Simulation summary

[r2SCAN molecular dynamics] restructured form of amorphous Al2O3 with F, one impact of a neutral 50 eV Ar atom, incident at 90° to the surface plane, undeflected path 0.41 Å from Al and 1.94 Å from O, respectively 1.6 and 0.8 Å beneath the highest host atom, depth positive below that atom, target temperature 0 K (remark: one trajectory, not a mean; a learned potential made the glass): ΔE_pot(t = 0.8 fs) = -0.05 eV, ΔE_pot(t = 5 fs) = 0.01 eV, ΔE_pot(t = 9.2 fs) = 0.69 eV, ΔE_pot(t = 13.4 fs) = 4.31 eV, ΔE_pot(t = 18.7 fs) = 23.75 eV, ΔE_pot(t = 19.6 fs) = 25.43 eV
[r2SCAN molecular dynamics] clean Ru(0001) surface after addition of 5.3 Cl/nm², recoil ejection of RuCl from the surface, kick along the outward normal to the group fragment of 1 Ru and 1 Cl as a whole with ligands that it shared with its neighbours, which has 9 Ru-Ru and 2 Cl-Ru bonds to the surface and whose Ru lies 1.96 Å below the highest atom, 0.76 nm² cell at 0 K, one trajectory after a recoil of 9.321 eV: ΔE_pot(t = 15.41 fs) = 1.32 eV, ΔE_pot(t = 31.72 fs) = 2.67 eV, ΔE_pot(t = 49.36 fs) = 3.83 eV, ΔE_pot(t = 69.58 fs) = 5.15 eV, ΔE_pot(t = 91.24 fs) = 5.99 eV, ΔE_pot(t = 118.25 fs) = 6.97 eV
[r2SCAN molecular dynamics] bare TiN(100), one impact of a neutral 25 eV Ar atom, incident along the normal, aimed at a point 0.1 Å from the highest Ti atom, on a line that passes 0.10 Å from Ti 0.2 Å below the top and 0.10 Å from N 2.2 Å below the top, slab at 0 K, depths below the host's highest atom, negative above it (remark: one trajectory, not a mean): ΔE_pot(t = 1.2 fs) = -0.03 eV, ΔE_pot(t = 7.1 fs) = -0.05 eV, ΔE_pot(t = 13 fs) = -0.02 eV, ΔE_pot(t = 18.9 fs) = 0.69 eV, ΔE_pot(t = 25.2 fs) = 8.39 eV, ΔE_pot(t = 29.9 fs) = 15.79 eV
[r2SCAN molecular dynamics] reconstructed a-Si3N4 surface with NH2 and NH groups, further modified with 0.9 HF per nm², recoil ejection of SiF from the surface, 1.16 nm² cell, 0 K, one simulation of a 17.08 eV kick along the outward normal to the whole SiF unit, which is anchored by 3 Si-N bonds and whose Si sits 2.60 Å below the top atom (remark: a learned potential made the glass): ΔE_pot(t = 6.48 fs) = 2.29 eV, ΔE_pot(t = 13.16 fs) = 5.19 eV, ΔE_pot(t = 21.65 fs) = 7.72 eV, ΔE_pot(t = 33.05 fs) = 8.70 eV, ΔE_pot(t = 49.48 fs) = 9.01 eV, ΔE_pot(t = 67.75 fs) = 10.07 eV